DFT results

Within r²SCAN+rVV10, a (11-20) slab of NbSiC₂ (R3m, rhombohedral) (9.6 Å film) (remark: doubtful: it includes the strain energy of another functional's geometry) is found to have a surface energy per unit area of 2.02 J m-2. A (001) slab of CdSbS₂Cl (Pnma, orthorhombic) (19.2 Å film) was studied in MS2, where its electron affinity equals 4.53 eV. Within HSE03, a neutral P vacancy in a sheet of MnPS3 (30-atom cell) (remark: not the ground state; doubtful: the step to a band edge, which was taken from another method's bands, may not hold here) is found to have a VBM depth below vacuum of 6.02 eV. Within DFT-PBEsol, a (010) slab of Cd₂ZnS₂Se (Imm2, orthorhombic) (18.2 Å film) is found to have a calculated E_gap of 1.28 eV.